compound & symmetry & case & method & mean lattice thermal conductivity at 100 K by the Boltzmann equation in r2SCAN [W/(m K)] & lattice thermal conductivity in its worst direction at 100 K by the Boltzmann equation in r2SCAN [W/(m K)] & ratio of the best direction's lattice thermal conductivity to the worst's at 100 K by the Boltzmann equation in r2SCAN & mean width of the phonons, as a share of their frequency, at 100 K by the Boltzmann equation in r2SCAN [%] & share of the lattice thermal conductivity that is tunnelling between modes at 100 K by the Boltzmann equation in r2SCAN [%] \\
\hline
Cs2Cd3Te4 & Pnma & temperature: 100 & Boltzmann equation in r²SCAN+rVV10 & 0.87 & 0.66 & 1.57 & 1.30 & 10.00 \\
Sr4Dy4AgCu2AuTe6Se6 & Pm & temperature: 100 & Boltzmann equation in r²SCAN+rVV10 & 1.83 & 1.37 & 1.86 & 1.26 & 6.70 \\